The (11-20) surface of Cd3Se2Te (P3m1) (6.6 Å film) was studied in HSEsol, where its calculated energy gap equals 2.25 eV.

Within PBE+D3(BJ), a neutral Se_Te center (site 2 of 5) in BiSb3SeTe5 (Cm) (30-atom cell) is found to have a mean outward relaxation of the nearest neighbours around the defect of -0.065 Å and a largest displacement of a host atom of 0.065 Å.

A Sb_Te center in cubic zinc telluride (1 in 16) was studied in AM05, where its calculated largest energy gap near the Fermi level equals 1.551 eV and its calculated energy separation between the highest filled and lowest empty states equals 0.000 eV. Experiment gives undoped ZnTe (cubic, F-43m) a band gap of 2.25 eV (300 K).

A (0 1 0) slab of TlBS3 (P2_1/c) (17.6 Å film) was studied in DFT (r2SCAN), where its calculated minimum direct band gap equals 2.344 eV.

Within SevenNet-l3i5 (machine-learned potential), Ni6Sn2BiSb (Pmm2) is found to have a cell volume per atom of 16.3 Å³ per atom.

Within DFT (r2SCAN), Mn substituting for Os in orthorhombic OsB2 (Pmmn) (1 in 8) is found to have a N(E) within ~0.4 eV of EF of 0.210 states/eV per atom.

Within MS2, the (100) surface of D023 ZrAl3 (I4/mmm) (6.0 Å film) is found to have a work function Φ of 4.31 eV. Measurements on ZrAl3 (phase not stated) find a work function of 3.31 eV (1400 K, approximate).

A (0 1 0) slab of tin silicide (SnSi3) (Fmm2) (14.5 Å film, hydrogen-capped) was studied in rSCAN, where its electron affinity equals 3.85 eV.